r²SCAN+rVV10 run on Rb4La3CeSe8 (R-3m) finished: Ce local moment = 1.02 μ_B
r²SCAN+rVV10 run on Ba4ZnIn (P4/mmm) finished: Zn local moment = -0.07 μ_B, In local moment = 0.10 μ_B
r2SCAN run on CaCeReH6 (F-43m) finished: Ce local moment = 0.96 μ_B
r²SCAN+U run on KScNpCl6 (C2/c) finished: Sc local moment = 0.48 μ_B, Np local moment = 3.82 μ_B
r²SCAN+U+rVV10 run on Tl3WBr2Cl6 (P-1) finished: W local moment = 0.67 μ_B
r2SCAN run on CaPd2O4 (I41/a) finished: Pd local moment = 0.30 μ_B, O local moment = 0.16 μ_B
r2SCAN run on K2Sr2NpO6 (C2/m) finished: Np local moment = 1.03 μ_B
r2SCAN run on monoclinic K3Fe(CN)6 (P21/c) finished: Fe local moment = 0.88 μ_B
r2SCAN run on K3Np2TiS6 (C2/m) finished: Np local moment = 3.61 μ_B, Ti local moment = 0.93 μ_B
r²SCAN+U run on In6PuO12 (R-3) finished: Pu local moment = 2.15 μ_B
r²SCAN+U run on BaCaMoF7 (P21/c) finished: Mo local moment = 1.73 μ_B
r²SCAN+rVV10 run on K4Pu3ZrS8 (R-3m) finished: Pu local moment = 4.85 μ_B, Zr local moment = 0.20 μ_B